Simulation summary

Compound, Symmetry, Theory, Result
Zr₂TiPt, "P4/mmm, no. 123", r2SCAN, EFG tensor eigenvalue Vzz for Zr 1.27 ×10²¹ V/m²; EFG asymmetry parameter η at the Zr site 0.00; magnitude of the Zr quadrupole coupling constant 5.41 MHz; highest Zr NQR frequency 1.62 MHz; EFG tensor eigenvalue Vzz for Ti 4.01 ×10²¹ V/m²; EFG asymmetry parameter η at the Ti site 0.00
Rb₂Hg₃Cl₈, "C2/m, no. 12", r2SCAN+rVV10, EFG tensor eigenvalue Vzz for Rb 0.83 ×10²¹ V/m²; EFG asymmetry parameter η at the Rb site 0.44; magnitude of the Rb quadrupole coupling constant 2.68 MHz; highest Rb NQR frequency 1.38 MHz
MnCo2Zn, P4/mmm, r2SCAN, EFG tensor eigenvalue Vzz for Mn -0.16 ×10²¹ V/m²; EFG asymmetry parameter η at the Mn site 0.00; magnitude of the Mn quadrupole coupling constant 1.25 MHz; highest Mn NQR frequency 0.376 MHz; EFG tensor eigenvalue Vzz for Co 2.57 ×10²¹ V/m²; EFG asymmetry parameter η at the Co site 0.00
K2NaBO3, C2, r2SCAN, EFG tensor eigenvalue Vzz for Na 2.11 ×10²¹ V/m²; EFG asymmetry parameter η at the Na site 0.25; magnitude of the Na quadrupole coupling constant 5.31 MHz; highest Na NQR frequency 2.68 MHz; EFG tensor eigenvalue Vzz for B 2.60 ×10²¹ V/m²; EFG asymmetry parameter η at the B site 0.06